InAl7N8 (space group Cm), Sb on Al's site, an ordered alloy, on the 2a site with 4 N neighbours at a mean 1.91 Å
functional: DD-RSH-CAM
remark: a charge may not be stable
emission width at 300 K (hole capture at charge +1): 0.71 eV

wurtzite beryllium oxide (space group P6<sub>3</sub>mc, #186), Sb substitutional on Be
functional: DD-RSH-CAM
remark: a charge may not be stable
emission width at 300 K (electron capture at charge +2): 0.90 eV